bare monoclinic HfO2(-111), N atom (in C6H4N3; bonded to C and N, and to Hf of the surface) of reacted benzotriazole (split into C6H4N3 (on Hf) and H (on O)), coverage 0.76 per nm² by r2SCAN on r2SCAN+rVV10 geometries (remark: other products may be lower) -> Bader charge on N in the ground state -0.89 e, N Bader charge (core-hole state, incl. hole charge) -0.88 e, Bader electrons gained by the adsorbate upon core-hole creation (overestimates the charge transfer) 0.20
rutile SnO$_2$, point defect Ga$_{Sn}$, charge state -1 by HSE06 (partly with r2SCAN force constants) + T-matrix (remark: not checked against measurements; the defect's scattering is probably a little low; a charged defect's resonance can depend on the cell's size) -> lowest-lying phonon scattering resonance frequency, phase-shift derived, sharp or broad 4.2 THz
the reaction Ru(acac)2(CO)2* + O* → Ru(acac)2(CO)* + CO2* on Ru(10-15), acac: acetylacetonate by harmonic transition-state theory on r2SCAN+rVV10//rev-vdW-DF2 (remark: the same calculation in rev-vdW-DF2 missed its lab check on barriers; a lower path, on which other bonds change too, may exist; the barrier may be far too high, as the path may not begin at the reactant's lowest pose; only an estimate, as no saddle converged) -> log10 of the forward rate constant in site⁻¹ s⁻¹ at 200 °C and unit coverages -4.9, log10 of the forward rate constant in site⁻¹ s⁻¹ at 300 °C and unit coverages -1.8, log10 of the forward rate constant in site⁻¹ s⁻¹ at 400 °C and unit coverages 0.4, log10(k$_{rev}$/s⁻¹) at 300 °C, per site at unit coverages -16.4
bixbyite In2O3 in Ia-3, Hf on In's site next to interstitial F, charge +1, spin 1/2, on the In site with 6 O at a mean 2.19 Å, about C1 symmetry, nucleus: In with 6 O at 2.11 to 2.34 Å, 2.34 Å from the atom with the most spin by HSE (remark: a lower, rearranged state exists; the isotropic part lacks core polarization) -> isotropic hyperfine coupling constant a$_{iso}$ for ¹¹⁵In -36.9 MHz, ¹¹⁵In dipolar hyperfine coupling T (A∥ = A$_{iso}$ + 2T) -1.29 MHz
WOF$_4$ + BCl$_3$ → WOClF$_3$ + BCl$_2$F TS (ligand exchange, gas phase), step 2 of 2 on the singlet surface by ωB97X-D3(BJ) -> length of the W–F bond that is cleaved in the reaction 2.30 Å, Mayer bond order of the W–F bond broken in the reaction 0.21, length of the B–Cl bond that is cleaved in the reaction 2.54 Å, Mayer bond order of the B–Cl bond broken in the reaction 0.26, r(W–Cl) for the bond made in the reaction 2.43 Å, Mayer bond order for the tungsten–chlorine bond established in the course of the reaction 0.79
C on the Si site at the tetragonal MoSi$_2$(110)/N-terminated wurtzite AlN(000-1) coincidence interface, one impurity atom per 0.71 nm², near-coincidence match of 4:9 surface cells, in-plane rotation 0.1°, misfit accommodated by straining AlN -2.8% and -3.1% by r²SCAN (remark: not checked against measurements; an idealized interface, with no sites tried inside the AlN; the conductor would break within itself first; the fracture surfaces are metastable) -> E$_{FS}$^seg, bulk MoSi$_2$ substitutional site to MoSi$_2$ fracture surface (negative if bound) -3.00 eV
a-InGaZnO (In:Ga:Zn = 3:2:1), In atom (bonded to 6 O at 2.11 to 2.39 Å), defect-free, melt-quenched sample 8 by HSE06 on r2SCAN geometries (remark: such values missed their lab check, which had only other elements; a learned potential made the glass) -> ¹¹⁵In C_Q 258 MHz
adsorbate-free anatase TiO$_2$(101), reaction SiH3* → SiH2* + H* (further dissociation; following SiH3(NiPr2) → SiH3* + NiPr2*; the grafted Si is bonded to one O of the surface), 1.16 nm² slab cell by r2SCAN+rVV10 (remark: not checked against measurements) -> activation energy E$_a$ 0.97 eV, reverse barrier height E$_b$,rev 0.01 eV